DFT results

compound & system & functional & remark & result \\
\hline
Hf_Al near the a-HfO₂/a-Al₂O₃ interface & 1.1 Å into the amorphous Al2O3 from interface 1, at a site bonded to 5 O & TASK & one site in one model; a metastable level in HSE06; not converged with the cell's size; the same calculation in HSE06 missed its lab check & transition level above valence band of amorphous HfO2 (0/-1) 3.92 eV \\
a regular O atom (as a self-trapping site) near the interface of amorphous HfO2 on amorphous SiO2 & 4.6 Å into the amorphous HfO2 from interface 2, at a site bonded to 2 Hf & HSE06 hybrid DFT & one site in one model; a metastable level; the glass itself may hold the carrier; this method missed its lab check & transition level above valence band of amorphous HfO2 (+1/0) 0.42 eV; transition level below conduction band of amorphous HfO2 (+1/0) 5.14 eV; transition level above valence band of amorphous SiO2 (+1/0) 0.96 eV; transition level below conduction band of amorphous SiO2 (+1/0) 6.51 eV \\